{"formula": "CoAg", "sg": "R-3m, rhombohedral", "case": "[0001] axis strained by +2.25%, remaining dimensions unchanged", "xc": "PBEsol", "nearest-neighbor distance averaged over all atoms [Å]": 2.670, "shortest Ag–X distance (X in the first shell) [Å]": 2.670, "longest center-to-vertex distance in the Ag coordination polyhedron [Å]": 2.744}
{"formula": "TaVN2", "sg": "P-6, hexagonal", "case": "pressure: 3 GPa", "xc": "LDA", "DOS within ~0.4 eV of EF [states/eV per atom]": 0.217}
{"formula": "Hf4Sn2CN", "sg": "P-3m1, trigonal", "xc": "SCAN", "remark": "doubtful: it includes the strain energy of another functional's geometry", "formation energy [eV/atom]": -1.00}
{"formula": "SnScSbTe4", "case": "2D sheet", "xc": "HSE03", "computed band gap [eV]": 0.76}